DFT results

- tetragonal Ti$_{2}$RuNiSb$_{2}$(110) (space group No. 122), 4.2 Å film: r²SCAN surface energy per unit area 1.60 J m-2
- Si2C (space group I-4m2), (100) surface, 6.5 Å film: MACE-MPA-0 (machine-learned potential) surface energy per unit area 1.69 J m-2
- tetragonal ThNiSi(110) (space group No. 109), 4.3 Å film: SevenNet-l3i5 (machine-learned potential) surface energy per unit area 1.39 J m-2
- tetragonal Ag$_{4}$Al(101) (space group No. 87), 10.2 Å film: GGA-PBEsol surface energy per unit area 1.28 J m-2